Calculated properties

SOGGA predicts that Fe₃As (space group Pm3̄m, No. 221) has an atomic volume of 11 Å^3/atom.
TPSSh predicts that K₂TlInSb₂ (space group Cm, No. 8) has an atomic volume of 38 Å^3/atom.
r2SCAN gives ordered SnS₀.₂Te₀.₈ (space group Imm2, No. 44) (-1.5% biaxial strain in the (100) plane) an atomic volume of 31 Å^3/atom.
r2SCAN predicts that TiWNiAl₅ (space group P2, No. 3) has an atomic volume of 15 Å^3/atom.
r2SCAN gives YTi₂N₃ (space group I4/mmm, No. 139) an atomic volume of 11 Å^3/atom.
PET-OMat-S (machine-learned potential) gives Cu₂InGaTe₄ (space group Amm2, No. 38) an atomic volume of 30 Å^3/atom.
PBEsol predicts that Mg3La4Ge (space group P4/mmm) has an atomic volume of 29 Å^3/atom.
r2SCAN+rVV10 gives Nb₅CoRu₅Pt (space group Imm2, No. 44) an atomic volume of 15 Å^3/atom.
PBEsol gives Lu2IrCo (space group P4/mmm) an atomic volume of 18 Å^3/atom.
BLYP gives gamma-titanium aluminide an atomic volume of 17 Å^3/atom.
r2SCAN gives Cs2RbTl3I6 (space group C2/m) an atomic volume of 50 Å^3/atom.
rev-vdW-DF2 predicts that TiP₂O₆F₂ (space group P3̄, No. 147) (at 1 GPa) has an atomic volume of 13 Å^3/atom.
AM05 gives In₄P₂BiSb (space group Pmm2, No. 25) (-0.5% uniaxial strain along [100]) an atomic volume of 31 Å^3/atom.
PBEsol gives Ca2AgAuAs2 (space group Amm2) an atomic volume of 22 Å^3/atom.
PET-MAD-S 1.6 (machine-learned potential) predicts that Ge₅SnS₅Se (space group P3m1, No. 156) (at 3 GPa) has an atomic volume of 21 Å^3/atom.
PBEsol predicts that ZnIn₄As₄S (space group R3m, No. 160) has an atomic volume of 27 Å^3/atom.